Computed values

Q: What does GGA-PBEsol give for S substituting for Al at the Σ3 (111)[1-10] symmetric tilt grain boundary in CsCl-type RuAl (number of solute atoms per unit GB area = 1.62 nm⁻²) (remark: not checked against measurements)?
A: The segregation energy at the most favorable site relative to the corresponding bulk RuAl site, negative if segregating is -0.44 eV.